Calculations on Bi2Sb4O8BrCl (I4/mmm) (on the lattice of In2Sb4O8BrCl) with r2SCAN meta-GGA yield a Θ_D (elastic) of 345.0 K.
With DFT (PBEsol), we obtain for CrRu2ZnHg (Pmmn) a Θ_D (elastic) of 279.1 K.
Calculations on CuAg4 (Immm) with r2SCAN meta-GGA yield a Θ_D (elastic) of 207.0 K.
With r2SCAN meta-GGA, we obtain for MgGaAlSe3Te (P1) a Θ_D (elastic) of 237.0 K.